Q: What does PBEsol give for HfTiPt2Se8 (space group C2, No. 5) (remark: doubtful: the gap is so narrow that the bands may be inverted)?
A: The directionally averaged hole effective mass (harmonic mean) is 0.560 m_0.

Q: What does HSEsol give for the (010) surface of Co2V2O7 (space group C2/m) (8.5 Å film)?
A: The valence band maximum below the vacuum level is 7.21 eV.

Q: What does rVV10 give for a Se_Te center (site 3 of 4) in Mo3VTe8 (space group P-6m2, No. 187) (1/24 substitution)?
A: The cell spin magnetic moment is 2.907 μ_B and the largest atomic spin magnetic moment is 1.014 μ_B.

Task: estimate the WC result for the (11-20) surface of CdZn2S2Te (space group P3m1, No. 156) (6.1 Å thick) (remark: doubtful: it includes the strain energy of another functional's geometry).
Answer: surface formation energy 0.44 J m-2

Q: What does AM05 give for a Zr_Nb center (8-fold site) in Nb5W4 (space group I4/mmm, No. 139) (1/15 substitution) (remark: doubtful: it includes the strain energy of another functional's geometry)?
A: The energy of substitution is 0.48 eV.

Q: What does HSE06 give for La2GeS5 (space group Pbam, No. 55) (remark: doubtful: it includes the strain energy of another functional's geometry)?
A: The enthalpy of formation is -1.58 eV atom⁻¹.

Q: What does rev-vdW-DF2 give for the (100) surface of Mg3PdCu (space group Cmcm, No. 63) (8.9 Å thick)?
A: The workfunction is 4.02 eV.

Task: estimate the r2SCAN result for a neutral V_Ta center (next to 1 Nb and 7 W) in ordered Ta0.75Nb0.25W2 (space group P3m1, No. 156) (36 atoms per supercell).
Answer: average outward displacement of the defect's nearest neighbors -0.064 Å and maximum host-atom displacement 0.127 Å

Q: What does PBEsol give for In4Ga11GeP4Sb12 (space group Cm, No. 8)?
A: The density of states within about 0.4 eV of the Fermi energy is 0.127 states/eV per atom.

Q: What does BLYP give for a Si_Pd center in delta-Pd2Al3 (space group P-3m1, No. 164) (1/18 substitution)?
A: The density of states within about 0.4 eV of the Fermi energy is 0.219 states/eV per atom.

Task: estimate the r2SCAN result for Al3PO7 (space group R3m, No. 160).
Answer: theoretical widest band gap in the vicinity of the Fermi level 6.322 eV and theoretical HOMO-LUMO gap 6.322 eV

Q: What does MS0 give for a Mo_Si center in naquite (FeSi) (1/16 substitution) (remark: doubtful: it includes the strain energy of another functional's geometry)?
A: The energy of substitution is 3.07 eV.

Task: estimate the HISS result for the (010) surface of Pb3CdSeTe3 (space group Cm, No. 8) (4.4 Å thick).
Answer: electron affinity χ 3.13 eV

Task: estimate the MVS result for the (010) surface of SrCaAuZn (space group Amm2, No. 38) (8.6 Å thick).
Answer: density of states within about 0.2 eV of the Fermi energy 0.706 states/eV per atom

Task: estimate the PBEsol result for a neutral V_Hf center in rutile HfO2 (24 atoms per supercell).
Answer: theoretical HOMO-LUMO gap 0.000 eV

Task: estimate the PBEsol+DMFT result for a Sn_In center in RhPdIn2 (space group P4/mmm, No. 123) (1/16 substitution).
Answer: largest persistent d-electron local moment in the paramagnet 0.103 μ_B and largest instantaneous d-electron local moment 1.134 μ_B

Task: estimate the rMS-RPBEl result for Ca6CuPdGa6Sn4 (space group P-62m, No. 189) (remark: doubtful: it includes the strain energy of another functional's geometry).
Answer: enthalpy of formation -0.50 eV atom⁻¹

Q: What does HSE06 give for the (100) surface of In2Se (space group C2/m, No. 12) (9.1 Å thick) (remark: doubtful)?
A: The electron affinity χ is 3.86 eV.

Task: estimate the HSE06 result for the (11-20) surface of PtNiF2 (space group R-3m, No. 166) (4.2 Å thick).
Answer: density of states within about 0.2 eV of the Fermi energy 0.118 states/eV per atom and largest atomic spin magnetic moment 1.780 μ_B

Task: estimate the r2SCAN+SOC result for the (110) surface of LaYAgZn (space group F-43m, No. 216) (12.9 Å thick).
Answer: density of states within about 0.2 eV of the Fermi energy 0.895 states/eV per atom

Q: What does HSE06+D3(BJ) give for a neutral V_Se center (site 1 of 5) in Zr4SnSe5Te5 (space group P3m1, No. 156) (45 atoms per supercell)?
A: The density of states within about 0.4 eV of the Fermi energy is 0.263 states/eV per atom.

Task: estimate the LDA result for a (001) film of Co2PtNi2 (about 8 Å thick ({110} on the underlying tetragonal axes), with Pd for the outermost Co).
Answer: net magnetic moment μ 0.72 Bohr magnetons per atom

Task: estimate the vdW-DF-cx result for Ca2Cu3 (space group P-3m1).
Answer: average volume per atom 23.0 Å3/atom

Q: What does r2SCAN give for a neutral V_Te center (site 1 of 2) in Y8Bi3SbTe4 (space group R-3m, No. 166) (32 atoms per supercell)?
A: The density of states within about 0.4 eV of the Fermi energy is 0.424 states/eV per atom.

Task: estimate the r2SCAN result for a neutral Fe vacancy in EuFe4Al8 (space group I4/mmm) (26-atom cell).
Answer: density of states within about 0.4 eV of the Fermi energy 0.788 states/eV per atom, spin polarisation near the Fermi level 18.20 %, cell spin magnetic moment 28.12 μ_B and largest atomic spin magnetic moment 6.717 μ_B

Q: What does r2SCAN give for Ge substituting for Ga (site 1 of 3) in Sr2Au3CuGa4 (space group C222) (1 in 12)?
A: The energy of substitution is 0.32 eV.

Q: What does r2SCAN+rVV10 give for the (11-20) surface of V3CoNi2Si3 (space group P3m1, No. 156) (7.4 Å thick)?
A: The surface formation energy is 2.07 J m-2.

Task: estimate the N12 result for a Zr_Sr center in Sr4YSe5 (space group I4/m, No. 87) (1/16 substitution).
Answer: density of states within about 0.4 eV of the Fermi energy 0.236 states/eV per atom

Q: What does PBEsol give for a neutral Co-on-Y antisite in Y2CoNiO6 (space group R-3) (40-atom cell) (remark: doubtful: the moment doesn't fit the electron count, so bands are partly filled on this k-mesh)?
A: The density of states within about 0.4 eV of the Fermi energy is 0.511 states/eV per atom, the spin polarisation near the Fermi level is -11.27 %, the cell spin magnetic moment is 7.598 μ_B and the largest atomic spin magnetic moment is 0.875 μ_B.

Q: What does RS-DDH give for a Sn_Sb center in Rb3SbF6 (space group R3, No. 146) (1/4 substitution)?
A: The theoretical HOMO-LUMO gap is 3.673 eV, the cell spin magnetic moment is 1 μ_B and the largest atomic spin magnetic moment is 0.265 μ_B.

Task: estimate the r2SCAN+D3(BJ) result for Mg2SeIBr (space group C2/m, No. 12).
Answer: B0 26 GPa

Q: What does r2SCAN give for Zr5Fe2Pd (space group I4/mcm)?
A: The lattice constant a is 7.271 Å and the unit cell dimension c is 11.24 Å.